1. CoCrP2 (No. 11), (010) face, slab thickness = 10.7 Å: GGA-PBEsol mean nearest-neighbour (NN) spacing 2.207 Å, film thickness t from the outermost nuclear positions 9.329 Å, min. internuclear distance 2.086 Å